Calculated properties

- IrAsTe (Pca2₁), (010)-oriented surface, 12.3 Å film: PBEsol surface energy γ 1.1 J/m²
- InAlN₂ (indium aluminum nitride) (Pna2₁), (010)-oriented surface, 6.6 Å film: PBEsol surface energy γ 1.9 J/m²
- InGaAl₂P₂Sb₂ (Cm), (010)-oriented surface, 8.3 Å film: PBEsol surface energy γ 0.5 J/m²
- intermetallic La₂AgCu (Pmn2₁), (010)-oriented surface, 15.0 Å film: PBEsol surface energy γ 1.0 J/m²
- intermetallic Ti₃NbRu₄ (P4/mmm), (110)-oriented surface, 6.5 Å film: r²SCAN+rVV10 surface energy γ 2.9 J/m²
- Ti₃Cu₄Si₂ (titanium copper silicide) (P-62m), (10-10)-oriented surface, 15.7 Å film: vdW-DF3-opt2 (remark: doubtful: it includes the strain energy of another functional's geometry) surface energy γ 2.5 J/m²
- Nb2Pd (I4/mcm), (101) surface, 4.0 Å film: AM05 (remark: doubtful: it includes the strain energy of another functional's geometry) surface energy γ 2.3 J/m²
- intermetallic InSn (I4₁/amd), (110)-oriented surface, 8.6 Å film: PET-OMat-S (machine-learned potential) surface energy γ 0.3 J/m²
- NiAu6Cu5 (Immm), (001) surface, 17.9 Å film: PBEsol surface energy γ 1.4 J/m²
- K₂Na₂ThO₄ (potassium sodium thorium oxide) (C2/m), (001)-oriented surface, 21.3 Å film: r²SCAN surface energy γ 0.3 J/m²
- Ti₂MoSb (titanium molybdenum antimonide) (P4/mmm), (110)-oriented surface, 9.6 Å film: PBEsol surface energy γ 1.4 J/m²
- intermetallic NbPt₈ (I4/mmm), (001)-oriented surface, 5.9 Å film: PBEsol surface energy γ 2.5 J/m²
- Ti3FeRh2 (P4/mmm), (101) surface, 5.6 Å film: r²SCAN surface energy γ 2.4 J/m²
- intermetallic LaScPt₂Zn (I-4m2), (100)-oriented surface, 8.1 Å film: PBEsol surface energy γ 1.3 J/m²
- NaCl-type InAs, (110)-oriented surface, 12.0 Å film: PBEsol+D3(BJ) (remark: doubtful: it includes the strain energy of another functional's geometry) surface energy γ 1.0 J/m²; vs measured: InAs (F-43m): surface energy = 0.43 J/m² (single crystal, (110) face, indentation)
- Y₃ScC₂Se₂ (P3m1), (11-20)-oriented surface, 5.5 Å film: LDA (remark: doubtful: it includes the strain energy of another functional's geometry) surface energy γ 1.7 J/m²
- intermetallic V₃Cu (Cmmm), (010)-oriented surface, 7.8 Å film: PBEsol surface energy γ 2.5 J/m²
- K₂HOBr (P2₁/m), (100)-oriented surface, 19.0 Å film: LDA (remark: doubtful: it includes the strain energy of another functional's geometry) surface energy γ 0.3 J/m²
- Ti2Rh3Cu (P-3m1), (10-10) surface, 7.4 Å film: PET-OMat-S (machine-learned potential) surface energy γ 2.1 J/m²
- CrB-type NbB (Cmcm), (100)-oriented surface, 4.9 Å film: HSE06 (remark: doubtful: it includes the strain energy of another functional's geometry) surface energy γ 4.2 J/m²
- intermetallic Zr₂NbRh (P4/mmm), (110)-oriented surface, 9.3 Å film: PBEsol surface energy γ 2.0 J/m²
- intermetallic Ni₃Fe (P4/nmm), (100)-oriented surface, 7.3 Å film: r²SCAN surface energy γ 2.5 J/m²
- Mo5Ag (P2/m), (100) surface, 10.7 Å film: MACE-MPA-0 (machine-learned potential) surface energy γ 2.5 J/m²
- CaTl₂I₄ (calcium thallium iodide) (C2/m), (100)-oriented surface, 13.0 Å film: PBEsol (remark: doubtful: the cells may differ in a second way, such as a distortion that only some of them made, so their differences needn't come from the stated change) surface energy γ 0.0 J/m²
- intermetallic RhPdZnAl (P4mm), (110)-oriented surface, 10.7 Å film: HSE12s (remark: doubtful: it includes the strain energy of another functional's geometry) surface energy γ 1.6 J/m²
- intermetallic Hf₄FeGa (P4/mcc), (110)-oriented surface, 9.0 Å film: r²SCAN surface energy γ 1.7 J/m²
- intermetallic MoPtNi₂ (I4/mmm), (100)-oriented surface, 5.6 Å film: PBEsol surface energy γ 2.8 J/m²
- RbMgAgTe2 (I-4m2), (100) surface, 9.0 Å film: HSE06 (remark: doubtful: the cells may differ in a second way, such as a distortion that only some of them made, so their differences needn't come from the stated change) surface energy γ 0.3 J/m²
- quartz-type GeO₂, (10-11)-oriented surface, 10.3 Å film: r²SCAN+D3(BJ) surface energy γ 1.6 J/m²
- intermetallic TiV₄Cr (C2/m), (010)-oriented surface, 8.3 Å film: HSE06 (remark: doubtful: it includes the strain energy of another functional's geometry) surface energy γ 2.4 J/m²
- intermetallic La₃IrAu (Cmcm), (100)-oriented surface, 8.3 Å film: SevenNet-0 (machine-learned potential) surface energy γ 0.6 J/m²
- Sc₂BiSe (scandium bismuth selenide) (R3m), (11-20)-oriented surface, 7.8 Å film: MS-PBEl (remark: doubtful: it includes the strain energy of another functional's geometry) surface energy γ 0.8 J/m²